First-principles data

Formula  System  Theory  Remark  Result
NH2* on hfac-precovered Rh(211) (1.7 hfac/nm²)  1.78 nm² cell, hfac: hexafluoroacetylacetonate  rev-vdW-DF2  the layer has a lower arrangement that the search missed; the search may have missed a lower arrangement of the layer  shortest bond from adsorbate N to surface Rh 2.04 Å; N-H bond length within the adsorbate 1.02 Å
arsenic on the aluminum site near the interface of Al2O3 on cation-terminated In0.5Ga0.5As(001)  3.2 Å into the amorphous Al2O3 from interface 1, the upper cation-terminated (001) face of In0.5Ga0.5As against Al2O3, at a site bonded to 4 O  TASK  one site in one model; one charge is only metastable; the same calculation in HSE06 missed its lab check  transition level above valence band of In0.5Ga0.5As (+2/+1) 1.00 eV
A-La2O3  pair made of substitutional Ge on the La site and substitutional Zr on the La site, charge state -2  r²SCAN  -  Bader charge of La (one atom 5.0 Å from the defect's centre) 2.04 e
amorphous Ga-Zn-O with Ga:Zn = 1:2  O atom (neighbours Ga at 1.83 Å (which has 4 O), Zn at 1.95 Å (4 O), Zn at 1.96 Å (4 O), Zn at 2.38 Å (4 O); 2.55 Å from the defect) at interstitial H (charge -1; as H on metal; nearest metals Zn at 1.7 Å, Zn at 1.8 Å, Zn at 1.9 Å, Zn at 2.6 Å and Zn at 3.3 Å)  r²SCAN  not checked against measurements; a learned potential made the glass; usually not the lowest form at this charge; without the cell's charged background, about 0.2 eV higher per unit of positive charge; with the core hole its sign may differ  initial-state O 1s binding-energy shift (relative to its element's mean in the defect-free film) 0.20 eV; initial-state O 1s binding-energy shift (relative to the same atom without the defect) -0.44 eV
a-As2Se3  reaction Se-Se + HCl → Se-Cl + H-Se of one molecule with one Se-Se bond, at one 2.35 Å bond picked for a low transition state and for a low product, with the attacked Se bonded to 1 Se and 1 As, and the leaving Se to 1 Se and 1 As at an angle of 92° to the bond, at the transition state  r2SCAN+rVV10  a learned potential made the glass; the highest of 2 saddles  imaginary wavenumber with the rest of the glass held still 30 cm-1; distance from the attacked Se to the leaving Se 2.55 Å; distance from the attacked Se to the molecule's Cl 3.59 Å; distance from the molecule's Cl to the transferred H 1.71 Å; distance from the leaving Se to the transferred H 1.62 Å
a bilayer of PtSSe (S-Pt-Se from the bottom) on PtSSe (Se-Pt-S from the bottom) sliding from AcB CbA to AcB AcB stacking  sites lettered from the bottom, anions in capitals  LDA  not checked against measurements; the LDA lacks long-range dispersion  interlayer binding energy (in AcB AcB stacking) 25.19 meV/Å²
amorphous In2O3  O atom (of a hydroxyl; neighbours In at 2.22 Å (which has 6 O), In at 2.24 Å (4 O), In at 2.46 Å (6 O); H at 1.004 Å; 1.0 Å from the defect) at interstitial H (charge -1; as a hydroxyl; nearest metals In at 2.5 Å, In at 2.6 Å, In at 2.7 Å, In at 2.8 Å and In at 2.9 Å)  r²SCAN  not checked against measurements; a learned potential made the glass; it may ionize in a larger cell; metals trap two of the electrons, and in HSE06 such forms are almost never as stable as charge +1; includes a lasting rearrangement of the glass; without the cell's charged background, about 0.2 eV higher per unit of positive charge; with the core hole its sign may differ  initial-state O 1s binding-energy shift (relative to its element's mean in the defect-free film) 0.93 eV; initial-state O 1s binding-energy shift (relative to the same atom without the defect) 0.97 eV
diamond(100)-(2×1) with 1 H per dimer carbon (2 per dimer)  etch step (*C)2(*CH)CH + HCl(g) → (*C)(*CH)CHCl + *CH (HCl breaking the C-C back bond), supercell cross-section 1.01 nm²  rev-vdW-DF2//r2SCAN+rVV10  r2SCAN+rVV10 missed its lab check on barriers  activation barrier (from the adsorbed state) 3.80 eV; transition-state energy (relative to the separated reactants) 3.67 eV; reverse barrier 0.32 eV; overall barrier (largest rise from any state to a later one) 3.80 eV
reaction Si2Cl6* → SiCl2SiCl3* + Cl* on Si-terminated IrSi(011) (axes b < a < c) precovered with 10.2 P per nm²  cell cross-section 1.57 nm^2  RPBE//rev-vdW-DF2  not checked against measurements; the surface itself rearranges; the layer rearranges into a higher form than its reference, and a lower one may exist; an adsorbed state may be short-lived  reaction energy (each species adsorbed separately) 0.35 eV
H–acac bond cleavage in adsorbed Hacac to give acac* and H* on the (100) face of Ir  Hacac: acetylacetone (enol), acac: acetylacetonate  rev-vdW-DF2  -  O-H distance in the transition state (breaking bond) 1.33 Å; magnitude of the transition state's imaginary frequency (rigid slab) 1394 cm-1; net Bader charge on the adsorbate in the transition state -0.49 e; zero-point correction to the forward barrier -0.18 eV
the reactant complex of the gas-phase protolysis HfI4 + (CH3)3CNH2 → Hf((CH3)3CNH)I3 + HI  singlet  PBE0-D3(BJ)//ωB97X-D3(BJ)  not checked against measurements  enthalpy at 298 K relative to the separated reactants -87.9 kJ/mol
bare silicon (001) surface with a 2×1 reconstruction  band of the antisymmetric C-H stretch of CH3 bonded to Ge (2 modes per cell) at the reacting site after the step GeH3CH3(g) → GeH2CH3* + H* (at the two atoms of one dimer (bare Si and bare Si)), supercell cross-section 2.4 nm²  PBEsol  the product may have lower forms  mean length of the stretching bonds 1.101 Å
alpha-quartz SiO2  pair made of substitutional Sn on the Si site and a Si vacancy defect, energetically preferred configuration in each charge state  HSE06  depends on the cell's size; it may have changed its form; not checked against measurements  change in formation energy at a hydrostatic volume change of +1.5% (charge 0) -3 meV
interstitial H near the interface of GeO2 on Ge(001)  0.3 Å into the amorphous GeO2 from interface 2, bonded to 1 O at charge +1, bonded to 1 O at charge -1  HSE06  one site in one model; one charge is only metastable; the H stays a proton, with its electrons on the stack's own atoms; this method missed its lab check; includes rebonding  vertical level above valence band of Ge (charge 0 to +1) -0.06 eV; relaxation energy after the vertical transition (charge 0 to +1) 0.92 eV; mass-weighted displacement ΔQ between the charge states (+1/0) 8.9 amu^½ Å
elementary step Ta(CH3)2(NH2)Cl2* → Ta(CH3)2(NH)Cl2* + H* on the N-terminated (10-11) surface of ε-phase TaN  -  r2SCAN+rVV10//rev-vdW-DF2  this method puts whole depositions too far uphill; a bond is so stretched that an adsorbate may be little more than its pieces  reaction energy (each species adsorbed separately) -0.92 eV
nitrided 4H-SiC/SiO2 stack with (0001) and (000-1) interfaces  O atom (bonded to 2 Si at 1.58 to 1.69 Å with an angle of 145°; 2.2 Å from the defect's centre; 0.9 Å into the amorphous SiO2 from the interface at the C face (000-1) of 4H-SiC) at interstitial H (charge -1; 0.2 Å into the amorphous SiO2 from the interface at the C face (000-1) of 4H-SiC) in a stack  HSE06 ΔSCF  atoms' shifts narrowly missed their lab check; one small model of the interface; atoms move off their sites  core-level O 1s binding-energy shift (relative to the mean line inside the amorphous SiO2 without the defect) -1.86 eV